{"compound": "Ga₂Ge₂O₇", "space_group": "P2₁/c", "method": "r2SCAN", "theoretical band gap [eV]": 3.02}
{"compound": "HgLi₄O₆Te", "space_group": "C2", "method": "r2SCAN", "magnetization M [μB per atom]": 0.00}